We ran rev-vdW-DF2 on the band of the skeletal bend at CH bonded to two C and Ir (mixed with the antisymmetric Ir-C stretch of CH bonded to two C and Ir; skeletal bend at Ir bonded to four C and O; the 4th highest in wavenumber of 4 such; one mode per cell) at the reacting site after the step O-H* + Ir(MeCp)(chd) → O-Ir(chd)* + MeCpH (chd = 1,3-cyclohexadiene) on Q³ α-cristobalite SiO$_2$(101) surface (4.9 SiOH nm⁻²) (cell area 1.6 nm²) (remark: such values missed their lab check in r2SCAN+rVV10; the product may have lower forms) and found that its ν̃_harm is 434 cm^-1.
We ran r2SCAN+rVV10 on the band of the antisymmetric Ge-H stretch of GeH2 bonded to two Ge (one mode per cell) at the reacting site after the step Ge2H6(g) → Ge2H5* + H* (at neighbouring atoms of two dimers in one row (bare Si and bare Ge)) on clean Si(001)-2×1 (2.4 nm² cell) (remark: the product may have lower forms) and found that its ν̃_harm is 2145 cm^-1, its ν$_{anh}$ (Morse estimate) is 2067 cm^-1 and its ν̃_harm with H replaced by ²H is 1529 cm^-1.